MnRb3H5 in I4/mcm
functional: r²SCAN
calculated bandgap: 2.82 eV